With HSE, we obtain for the nitrogen vacancy with added hydrogen near the interface between Si2N2O and (001) silicon (distance from interface 1 into the Si: 0.2 Å) (remark: one site in one model; shallow levels aren't counted; the defect moves or rebonds away from this site; includes a wider rearrangement of the stack) a defect charge stable across the Si bandgap of 0.00 e.
Calculations on a Si dangling bond (backed by three Si, a centre of the Pb family) with added Br near the interface of SiO2 on Si(001), model 3 (distance from interface 1 into the Si: 0.9 Å) with HISS (remark: one site in one model; shallow levels aren't counted; a lower structure may be missing) yield a defect charge stable across the Si bandgap of 0.00 e.
With HSE, we obtain for an O vacancy with added H and OH near the interface of HfO2/SiO2 on Si(001) (0.1 Å into the amorphous SiO2 from interface 1, the upper (001) face of Si against SiO2) (remark: one site in one model; shallow levels aren't counted; a lower structure may be missing) a defect charge stable across the Si bandgap of 0.00 e.
With HSE, we obtain for near-interface Ge_Si in the Si4O5N2/Si(001) system (site with 1 N and 3 O neighbors in amorphous Si4O5N2, 1.4 Å away from interface 2) (remark: one site in one model; shallow levels aren't counted) a defect charge stable across the Si bandgap of 0.00 e.